Computed values

## amorphous indium gallium zinc oxide with an atomic ratio of In:Ga:Zn = 1:3:6, Zn atom (bonded to 4 O; 2.56 Å from the defect) at interstitial H (charge -1; as a hydroxyl; nearest metals Ga at 2.3 Å, Zn at 2.3 Å, Zn at 2.6 Å, Zn at 2.7 Å and Zn at 2.8 Å)
DFT (r2SCAN) results
remark: not checked against measurements; a learned potential made the glass; metals trap two of the electrons, and in HSE06 such forms are almost never as stable as charge +1; without the cell's charged background, about 0.2 eV higher per unit of positive charge; with the core hole its sign may differ
ΔEB(Zn 1s, initial state) with respect to the pristine-film Zn average: 0.05 eV
Zn 1s BE shift (initial state only, same atom, defective minus pristine): -0.23 eV

## amorphous indium gallium zinc oxide with an atomic ratio of In:Ga:Zn = 2:1:2, Zn atom (bonded to 4 O; 3.89 Å from the defect) at an O vacancy holding one H (charge +1; as H on metal; the missing O was bonded to 2 In and 1 Zn; nearest metals In at 2.1 Å, Zn at 2.5 Å, Zn at 2.6 Å, In at 2.7 Å and Zn at 3.2 Å)
DFT (r2SCAN) results
remark: not checked against measurements; a learned potential made the glass; without the cell's charged background, about 0.2 eV higher per unit of positive charge; with the core hole its sign may differ
ΔEB(Zn 1s, initial state) with respect to the pristine-film Zn average: -0.27 eV
Zn 1s BE shift (initial state only, same atom, defective minus pristine): -0.28 eV

## amorphous Ga-Zn oxide (Ga:Zn = 1:1), Zn atom (bonded to 4 O; 2.44 Å from the defect) at interstitial H (charge +1; as a hydroxyl; nearest metals Ga at 2.4 Å, Zn at 2.4 Å, Ga at 2.7 Å, Ga at 2.7 Å and Zn at 2.9 Å)
DFT (r2SCAN) results
remark: not checked against measurements; a learned potential made the glass; includes a lasting rearrangement of the glass; without the cell's charged background, about 0.2 eV higher per unit of positive charge; with the core hole its sign may differ
ΔEB(Zn 1s, initial state) with respect to the pristine-film Zn average: 0.35 eV
Zn 1s BE shift (initial state only, same atom, defective minus pristine): 0.04 eV

## amorphous Ga-Zn mixed oxide with a molar Ga-to-Zn ratio of 1:5, Zn atom (bonded to 4 O; 3.83 Å from the defect) at an O vacancy holding one H (charge -1; as H on metal; the missing O was bonded to 4 Zn; nearest metals Zn at 1.9 Å, Zn at 2.0 Å, Zn at 2.1 Å, Zn at 2.2 Å and Zn at 3.4 Å)
DFT (r2SCAN) results
remark: not checked against measurements; a learned potential made the glass; it may ionize in a larger cell; metals trap two of the electrons, and in HSE06 such forms are almost never as stable as charge +1; without the cell's charged background, about 0.2 eV higher per unit of positive charge; with the core hole its sign may differ
ΔEB(Zn 1s, initial state) with respect to the pristine-film Zn average: -0.15 eV
Zn 1s BE shift (initial state only, same atom, defective minus pristine): -0.04 eV

## amorphous Ga-Zn mixed oxide with a molar Ga-to-Zn ratio of 1:2, Zn atom (bonded to 3 O; to 4 O without the defect; 3.94 Å from the defect) at an O vacancy (charge +2; the missing O was bonded to 3 Zn; nearest metals Zn at 2.1 Å, Zn at 2.7 Å, Zn at 2.7 Å, Ga at 3.2 Å and Zn at 3.3 Å)
DFT (r2SCAN) results
remark: not checked against measurements; a learned potential made the glass; includes a lasting rearrangement of the glass; without the cell's charged background, about 0.2 eV higher per unit of positive charge; with the core hole its sign may differ
ΔEB(Zn 1s, initial state) with respect to the pristine-film Zn average: 1.13 eV
Zn 1s BE shift (initial state only, same atom, defective minus pristine): 1.00 eV

## amorphous InGaZnO4 (cooled at 270 K/ps), Zn atom (bonded to 4 O; 3.94 Å from the defect) at an O vacancy with one H 2.3 Å away (charge -1; as H on metal; the missing O was bonded to 2 In and 2 Zn; the metals nearest to the vacant site are Zn at 1.6 Å, In at 1.8 Å, Zn at 1.9 Å, In at 2.3 Å and Ga at 3.4 Å)
DFT (r2SCAN) results
remark: not checked against measurements; a learned potential made the glass; it may ionize in a larger cell; metals trap two of the electrons, and in HSE06 such forms are almost never as stable as charge +1; without the cell's charged background, about 0.2 eV higher per unit of positive charge; with the core hole its sign may differ
ΔEB(Zn 1s, initial state) with respect to the pristine-film Zn average: -0.35 eV
Zn 1s BE shift (initial state only, same atom, defective minus pristine): -0.07 eV